Calculated properties

Calculations on hafnium dodecaboride (Fm-3m, no. 225) with PBEsol + SOC yield an energy below which phonons contribute half of the electrical resistivity at 77 K of 7.5 meV. Calculations on U3CuO10 (P-1, no. 2) (T = 300 K) with DFT-r2SCAN yield a lattice thermal conductivity (κ_l) along [100] of 4.2 W/m-K, a κ_ph ∥ b of 3.6 W/m-K and a phonon thermal conductivity parallel to c of 4.6 W/m-K. With DFT-r2SCAN, we obtain for CsBeF3 (Pnma) (remark: without LO-TO splitting) a highest optical phonon frequency at Γ of 925 cm-1. With HSE06 + SOC, we obtain for electrons in C7H5NO5Sr (P-1) (remark: The electrons are so heavy that they may hop rather than move in bands, which the calculation assumes) a Seebeck coefficient α for a doping density of 1e+18/cm³ at 900 K of -786 μV K⁻¹, a Seebeck coefficient α for a doping density of 1e+19/cm³ at 900 K of -588 μV K⁻¹, a Seebeck coefficient α for a doping density of 1e+20/cm³ at 900 K of -389 μV K⁻¹ and a Seebeck coefficient α for a doping density of 1e+21/cm³ at 900 K of -188 μV K⁻¹. Calculations on ZrO2 (Pca21) with DFT-r2SCAN yield a highest LO frequency of the IR-active modes of 792 cm-1. In the lab, ZrO2 (fluorite, Fm-3m) shows a zone-centre LO phonon of 680 cm⁻¹. With DFT-HSE06, we obtain for α-magnesium pyrovanadate (P21/c, no. 14) a clamped-ion dielectric permittivity ε(∞) of 3.42, a n of 1.85, a linear birefringence of 0.103, a reflectivity below the band gap of 0.089 and an α_e of 13.7 Å³ per formula unit. Calculations on p-type carriers in thortveitite-type magnesium diarsenate (C2/m, no. 12) with r²SCAN + SOC yield a maximum PF/τ at 300 K of 14 ×10¹⁰ W/(m K² s), a maximum PF/τ at 600 K of 25 ×10¹⁰ W/(m K² s) and a maximum PF/τ at 900 K of 28 ×10¹⁰ W/(m K² s). Calculations on ScYO2S (P4mm, no. 99) (T = 300 K) with DFT-r2SCAN yield a lattice heat conductivity of 14 W/m-K, a lattice contribution to thermal conductivity in the isotopically pure limit of 14 W/m-K, a phonon thermal conductivity κ_ph in grains of size 100 nm of 8.6 W/m-K, a thermal diffusivity due to phonons of 7.3 mm²/s, a volumetric heat capacity at constant volume of 1.98 MJ/(m³ K) and a C_v-weighted anharmonic phonon linewidth as % of frequency of 1.3. With r²SCAN+U, we obtain for Ni2CsF6 (Fd-3m, no. 227) a mean vibrational wavenumber of the Cs sublattice of 50 cm-1, a mean vibrational wavenumber of the Ni sublattice of 283 cm-1 and a mean vibrational wavenumber of the F sublattice of 268 cm-1. Calculations on fluoborite (Mg3BO3F3) with DFT-r2SCAN yield an average self-force constant of Mg of 195 N/m, an average self-force constant of B of 628 N/m, an average self-force constant of O of 338 N/m and an average self-force constant of F of 134 N/m. With r²SCAN + SOC, we obtain for electron carriers in Ni4TiHf2Sb4 (I-42m, no. 121) (remark: The undoped crystal's own electrons and holes change the coefficient by 10 μV/K or more up to 10¹⁸ per cm³ at 600 K and up to 10¹⁹ at 900 K, and the second set's often at heavier doping and lower temperature too. Those values hang on the gap, and on giving electrons and holes the same relaxation time. HSE06 gives these bands a gap of 0.73 eV) a Seebeck coefficient α for a doping density of 1e+18/cm³ at 600 K of -516 μV K⁻¹, a Seebeck coefficient α for a doping density of 1e+19/cm³ at 600 K of -492 μV K⁻¹, a Seebeck coefficient α for a doping density of 1e+20/cm³ at 600 K of -300 μV K⁻¹ and a Seebeck coefficient α for a doping density of 1e+21/cm³ at 600 K of -131 μV K⁻¹. Calculations on SnNiLa2O6 (P21/c, no. 14) with r²SCAN+U yield an E_form of -2.79 eV per atom.